Formula & System & Theory & Remark & Spin density integrated over the atom's Voronoi cell [electrons] \\
\hline
c-silicon & Nb interstitial, charge +1, spin 1, about C3v symmetry, nucleus: Si with 4 Si at 2.33 to 2.44 Å and 1 Nb at 2.49 Å, 2.49 Å from the atom with the most spin, mean of 3 alike & DD-PBE0 on HSE06 geometries & sensitive to the k-mesh & 0.052 \\